A sulfur dopant on a selenium site (site 2 of 3) in a sheet of Hf2PtSe3Te3 (1 of 9 replaced) was studied in DFT (r2SCAN), where its ΔE_sub equals -0.3 eV. Within DFT (PBEsol), La8Zn (I4/mmm) is found to have a ΔEf of 0.0 eV per atom. Within DFT (PBEsol), a cadmium dopant on a palladium site in L12 VPd3 (1 of 24 replaced) (remark: not the ground state) is found to have a density of electronic states g(E) within roughly 0.4 eV on either side of the Fermi level of 0.986 states/eV per atom, a spin polarization P close to the Fermi level of 79.84 % and a max. atomic spin moment ms of 1.476 μB. the Zr2TaRh (110) surface (P4/mmm) (7.0 Å thick) was studied in r2SCAN+rVV10, where its work function equals 4.2 eV. Sc8ZnPt15 (C2) was studied in DFT (r2SCAN), where its lattice constant a equals 5.629 Å, its unit-cell parameter b equals 24.70 Å and its unit-cell parameter c equals 5.629 Å. Within DFT (r2SCAN), a neutral Zn-on-Mg antisite in MgPd5Zn2 (I4/mmm) (32-atom cell, from the pure elements) is found to have a formation energy E_f of 0.6 eV. Within DFT (r2SCAN), In8P3As5 (R3m) is found to have a lattice constant a of 4.265 Å and a unit-cell parameter c of 83.60 Å. the ScTaCo2Bi2 (100) surface (Pmn21) (4.3 Å thick) was studied in HLE16, where its electron affinity (EA) equals 4.2 eV. Within r2SCAN+D3(BJ), a free-standing 2D crystal of ZrSn2Se6 (P-31m) (2-layer) is found to have a cleavage energy Ecl of 0.3 J/m2. the NbAuAl (11-20) surface (P-6m2) (10.9 Å thick) was studied in DFT (r2SCAN) (remark: doubtful: the smearing may have much effect on the result), where its work function equals 4.6 eV. A (0001) film of Ti4In3 (about 12 Å thick ({0001} on the underlying hexagonal axes), with Zn for the outermost In) was studied in hybrid DFT (HSE06), where its calculated bandgap energy equals 0.0 eV. the CoNiCu4 (010) surface (Cm) (4.9 Å thick) was studied in DFT (r2SCAN), where its net magnetic moment μ equals 0.4 μB per atom. VIr3 (P63/mmc) was studied in PBEsol+DMFT, where its largest local d moment surviving at long times in the paramagnet equals 0.048 μB, its maximum instantaneous local moment of a d shell equals 1.818 μB and its m*/m_band equals 1.053. Within r2SCAN+SOC, YSc2Sb3 (I4/mmm) is found to have a calculated bandgap energy of 0.0 eV. Within DFT (r2SCAN), the Heusler ScAu2Al (110) surface (6.9 Å thick) is found to have a surface energy per unit area of 1.2 J/m2. A titanium dopant on a vanadium site in V4W5 (I4/mmm) (doped with 25% titanium) was studied in hybrid DFT (HSE06), where its density of electronic states g(E) within roughly 0.4 eV on either side of the Fermi level equals 0.690 states/eV per atom.